Computed values

With transition-state theory on HSE06-D3(BJ)//r2SCAN+rVV10, we obtain for the reaction O-H* + Hf(MeCp)2Me(OMe) → O-Hf(MeCp)2(OMe)* + CH4 (Hf(MeCp)2Me(OMe) = methoxo(methyl)bis(methylcyclopentadienyl)hafnium) at a full inhibitor layer of (dimethylamino)trimethylsilane (bound by SiMe3(NMe2) + H* → SiC3H9* + C2H7N; 2.8 per nm²), less one molecule per cell, on a-SiO₂ (4.1 OH/nm²) (supercell area 1.45 nm², p_gas = 10 Pa) (remark: not checked against measurements; one patch of a glass that a learned potential made; the slab has a lower form; with estimated vibrations) a log10 of the first-order rate constant for reaction of the adsorbed species, in s⁻¹, at 250 °C of -2.3. Calculations on the reaction RuO4 → RuO4* (in which the surface's Si-N bond parts) at a full inhibitor layer of acetic acid (bound by AcOH + NH2* → C2H3O2* + NH3; 4.3 per nm²) on amorphous Si3N4 with 4.3 NH2 and 4.3 NH per nm² (1.16 nm² cell, gas at 10 Pa) with transition-state theory on HSE06-D3(BJ)//r2SCAN+rVV10 (remark: not checked against measurements; from a constrained structure, not a true saddle; its edge-sharing tetrahedra may be unusually reactive; its electronic state is in doubt; one patch of a glass that a learned potential made; the slab has a lower form; with estimated vibrations) yield a log10 of the first-order rate constant for reaction of the adsorbed species, in s⁻¹, at 250 °C of -24.3.